Calculated properties

Q: What does LDA give for S substituting for P in BaSrPd2P2 in P-3m1 (1 in 8) (remark: doubtful: it includes the strain energy of another functional's geometry)?
A: The substitution energy is -1.43 eV.

Task: estimate the r²SCAN result for Au substituting for Al in rhombohedral BiAlO3 in R3c (1 in 8).
Answer: substitution energy 10.46 eV

Task: estimate the MACE-MPA-0 (machine-learned potential) result for Cu_{Al} (site 2 of 2) in D022 niobium trialuminide (substituted fraction x = 1/27).
Answer: substitution energy 0.51 eV

Task: estimate the PET-MAD-S 1.6 (machine-learned potential) result for Au_{Pt} (next to 4 Pd and 8 Pt) in tetragonal MoPt6Pd in #123 (substituted fraction x = 1/24).
Answer: substitution energy 0.26 eV

Q: What does SevenNet-0+D3(BJ) (machine-learned potential) give for I_{Se} (site 4 of 6) in monoclinic Cd5HgSe6 in #8 (substituted fraction x = 1/18)?
A: The substitution energy is -0.18 eV.

Task: estimate the AM05 result for Rh substituting for Co in MgCoGe in P4/nmm (1 in 8) (remark: doubtful: it includes the strain energy of another functional's geometry).
Answer: substitution energy -0.57 eV

Task: estimate the SG4 result for Ga_{Ge} in tetragonal Hf2Ge in #140 (substituted fraction x = 1/8).
Answer: substitution energy 0.77 eV

Q: What does optB88-vdW give for Pb substituting for In (site 2 of 3) in In5GaSb6 in P1 (1 in 15) (remark: doubtful: it includes the strain energy of another functional's geometry)?
A: The substitution energy is 0.81 eV.

Task: estimate the r²SCAN result for Sb substituting for Ta in TaCo2Al in Fm-3m (1 in 8).
Answer: substitution energy 1.99 eV

Task: estimate the r²SCAN result for S_{N} (next to 3 Hf and 3 Sc) in rhombohedral Sc4Hf3TaN8 in #166 (substituted fraction x = 1/16) (remark: doubtful).
Answer: substitution energy 2.80 eV

Task: estimate the r²SCAN result for Ge_{Ti} in antiferrodistortive strontium titanate (substituted fraction x = 1/8).
Answer: substitution energy 4.80 eV

Task: estimate the r²SCAN+rVV10 result for Fe substituting for Ga in InGaZnO4 in R3m (1 in 7).
Answer: substitution energy 1.31 eV